DFT results

A15 Mo₃Ge, Fe at the Ge position, 1 in 8
functional: DFT-r2SCAN
remark: doubtful
total magnetic moment per cell: 3.338 μ_B

CdCN₂ (R3̄m, #166), Mn at the Cd position, 12.5% Mn
functional: DFT-PBEsol
total magnetic moment per cell: 5 μ_B
largest local spin magnetic moment μ_spin: 4.252 μ_B